{"compound": "4H-silicon carbide", "system": "C_{Si}-O_{C} pair, 4H polytype, charge +1, spin 1/2, on the hexagonal site of C and the quasi-cubic site of Si, about Cs symmetry, nucleus: C with 3 C at 1.56 to 1.57 Å, part of the defect and with the most spin", "method": "PBEsol on HSE06 geometries", "¹³C isotropic hyperfine parameter a_iso [MHz]": 63.0, "dipolar part of the ¹³C hyperfine interaction, (A∥ − A_iso)/2 [MHz]": 49.2, "spin-up minus spin-down electron count in the atom's Voronoi cell [electrons]": 0.464}